[r²SCAN] beta-Al2TiO5 [Cmcm]: specific isochoric heat capacity cv at T = 298 K = 0.739 J g⁻¹ K⁻¹